First-principles data

According to r2SCAN shifted to the HSE06 gap, Li₂PuF₈ [C2/m, no. 12] has an index of refraction at 589 nm for light polarized 31° from the c-axis of 1.78, a b-axis refractive index at 589 nm of 1.81 and a n (λ = 589 nm, E at 14° to a) of 1.85.
At the r2SCAN shifted to the HSE06 gap with spin–orbit coupling level, Rb4PoS [R-3m] shows a refractive index at 589 nm (E ⊥ c) of 2.11 and a real part of the refractive index for E ∥ c at 589 nm of 2.21.
According to r2SCAN shifted to the HSE06 gap, Ra(HF₂)₂ [Fddd, no. 70] has a refractive index n_a at 589 nm of 1.42, a b-axis refractive index at 589 nm of 1.41 and a real part of the refractive index for E ∥ c at 589 nm of 1.39.
According to r2SCAN shifted to the HSE06 gap, KCmS₄ [P4/nbm, no. 125] has a refractive index at 589 nm (E ⊥ c) of 2.64 and a real part of the refractive index for E ∥ c at 589 nm of 2.22.
At the r2SCAN+rVV10 shifted to the HSE06 gap level, C4H2OS4 [P21/c] shows a b-axis refractive index at 589 nm of 1.86, a n (λ = 589 nm, E at 10° to a) of 2.22 and a refractive index at 589 nm approximately along c* of 2.35.
According to r2SCAN+rVV10 shifted to the HSE06 gap, MgSe2O6F2 [P-3] has a refractive index at 589 nm (E ⊥ c) of 1.67 and a real part of the refractive index for E ∥ c at 589 nm of 1.55.
According to r2SCAN+rVV10 shifted to the HSE06 gap, Sr₂GaSiP [P2₁/m, no. 11] has a b-axis refractive index at 589 nm of 3.20, a refractive index at 589 nm approximately along c* of 3.12 and a n (λ = 589 nm, E at 6° to a) of 3.87.
At the r2SCAN+rVV10 shifted to the HSE06 gap level, BaSc₂Te₄ [Cmcm, no. 63] shows a refractive index n_a at 589 nm of 3.82, a b-axis refractive index at 589 nm of 3.67 and a real part of the refractive index for E ∥ c at 589 nm of 3.98.
At the r2SCAN+rVV10 shifted to the HSE06 gap level, C₁₁H₆ClN₄O₃Re [P-1, no. 2] shows a principal refractive index at 589 nm (23° from b) of 1.86, a n (λ = 589 nm, E at 31° to a) of 2.49 and an index of refraction at 589 nm for light polarized 11° from the c-axis of 2.56.
According to r2SCAN shifted to the HSE06 gap, BaCoOS [Cmcm, no. 63] has a refractive index n_a at 589 nm of 2.40, a b-axis refractive index at 589 nm of 2.30 and a real part of the refractive index for E ∥ c at 589 nm of 2.27.
At the r2SCAN+rVV10 shifted to the HSE06 gap level, LiTlOsBr₆ [P-31c, no. 163] shows a refractive index at 589 nm (E ⊥ c) of 2.42 and a real part of the refractive index for E ∥ c at 589 nm of 2.67.
According to r2SCAN shifted to the HSE06 gap, Ba3In2O5Cl2 [I4/mmm] has a refractive index at 589 nm (E ⊥ c) of 1.97 and a real part of the refractive index for E ∥ c at 589 nm of 1.94.
According to r2SCAN+rVV10 shifted to the HSE06 gap, C8H4Cu2IN5 [C2/c] has a refractive index at 589 nm approximately along c* of 2.10, a b-axis refractive index at 589 nm of 2.12 and a n (λ = 589 nm, E at 5° to a) of 2.34.
According to r2SCAN shifted to the HSE06 gap, Ba₃WO₆ [P-1, no. 2] has a principal refractive index at 589 nm (28° from b) of 2.05, a n (λ = 589 nm, E at 14° to a) of 2.07 and an index of refraction at 589 nm for light polarized 31° from the c-axis of 2.07.
At the r2SCAN+rVV10 shifted to the HSE06 gap level, C₁₀H₆N₄O₄S₂ [P2₁/c, no. 14] shows a refractive index n_a at 589 nm of 2.09, an index of refraction at 589 nm for light polarized perpendicular to the ab-plane of 2.53 and a b-axis refractive index at 589 nm of 3.77.
According to r2SCAN+rVV10 shifted to the HSE06 gap, Rb₃AsCl₆ [P2₁/c, no. 14] has a refractive index at 589 nm nearly normal to the bc plane of 1.86, an index of refraction at 589 nm for light polarized 3° from the c-axis of 1.86 and a b-axis refractive index at 589 nm of 1.87.